The (30-31) surface of CaCu5-type YCu5 in P6/mmm was studied in r2SCAN, where its vacuum work function equals 3.85 eV.
double perovskite Ba2InTaO6 was studied in r²SCAN0, where its optical permittivity ε_opt equals 3.96, its lowest optical phonon frequency at Γ equals 85 cm-1 and its highest Γ-point phonon frequency including LO–TO splitting equals 851 cm-1.
Within fully quasi-harmonic phonons in HSE06 (with r²SCAN's k-mesh correction), LiNb3O8 in P21/c is found to have a HSE06 fully quasi-harmonic mean linear CTE at 300 K of 12.1 ppm/K.
LaFeSi in P4/nmm was studied in r²SCAN+rVV10, where its calculated density equals 6.06 g/cm3, its decomposition energy (negative if stable) equals 67 meV/atom, its cohesion energy equals 5.14 eV per atom and its N(EF) equals 0.73 per eV per atom.
When AgAlP2Se6 (monoclinic) is measured, the band gap is 2.42 eV. AgAlP2Se6 in C2 was studied in r²SCAN+rVV10, where its calculated Eg equals 1.44 eV.
Within phonons at Γ and the response to a field (r²SCAN), Ag4GeO4 in P42/n, #86 is found to have a DC dielectric constant specified in the AMSET settings of 8.9 and an effective PO phonon energy ħω_PO of 32 meV.
Sr3Ir4Ga4 in I-43m, #217 was studied in isotropic Eliashberg theory in PBEsol, with spin-orbit coupling, where its isotropic Migdal–Eliashberg critical temperature including the spin-orbit interaction equals 1.0 K.
K2PdAs2 in Cmcm was studied in HSE06, where its calculated minimum direct band gap equals 1.59 eV.